Simulation summary

1. trigonal RbAg2SbS4 (P3221): hybrid DFT (HSE06) calculated band-gap energy 1.73 eV
2. hexagonal Hf4AlSnN2 (P-6m2): DFT (r2SCAN) calculated band-gap energy 0.00 eV
3. C2H3KN10O3 (P21/c): hybrid DFT (HSE06) calculated band-gap energy 4.31 eV
4. tetragonal Y2Ni3RuAs4 (P-4m2): DFT (r2SCAN) calculated band-gap energy 0.00 eV
5. triclinic Sn2H3CPO3Cl2 (P-1): hybrid DFT (HSE06) calculated band-gap energy 4.28 eV
6. orthorhombic La2TiS5 (Pnma): hybrid DFT (HSE06) calculated band-gap energy 1.64 eV
7. monoclinic K2PrNdSe4 (P2/m): r2SCAN+rVV10 (remark: 4f levels left out) calculated band-gap energy 2.15 eV
8. hexagonal CsNdO2 (P63/mmc): hybrid DFT (HSE06) (remark: 4f levels left out) calculated band-gap energy 4.25 eV